DFT results

[RPBE at r²SCAN's lattice] monoclinic ZrO2 in P21/c, Si on Zr's site, charge -1, C1 symmetry: ⟨d(Si–O)⟩ over 3 O neighbors of the defect Si = 1.696 angstrom